| compound | space group | method | near-Fermi-level density of states (DOS, window half-width ≈ 0.2 eV) [states/eV per atom] | ⟨v_F⟩ [10⁵ m/s] |
|---|---|---|---|---|
| NiPtRhW | I-4m2 | HSE | 0.373 | 6.253 |